Simulation summary

C10H4Cl2N2S (P-1), at 3 GPa / mTASK / calculated smallest direct gap 1.778 eV